1. tetragonal Pb4HfZrTi2O12 (space group I4mm): SevenNet-l3i5 (machine-learned potential) ΔH_f -2.41 eV/atom
2. FeSi-type RuSi (space group P213): LDA (remark: doubtful: it includes the strain energy of another functional's geometry) ΔH_f -0.67 eV/atom; vs experimental value: RuSi (phase not stated): formation enthalpy -84.5 kJ/mol (298 K)
3. cubic hafnium zirconium nitride (HfZr3N4) (space group Pm-3m): r²SCAN ΔH_f -1.93 eV/atom
4. β-tin nitride (space group P63/m): PET-OMat-S (machine-learned potential) ΔH_f 0.26 eV/atom